First-principles data

At the r2SCAN+rVV10//rev-vdW-DF2 level, the dissociation of adsorbed SiF3N(CH3)2 into adsorbed SiF2N(CH3)2 and F on the Co/Si-terminated CoSi(100) surface (remark: the same calculation in rev-vdW-DF2 missed its lab check; the slab's lower magnetic state isn't used) shows an activation energy from the adsorbed reactant of 0.77 eV and an apparent activation energy relative to the gas-phase reactant of -0.32 eV.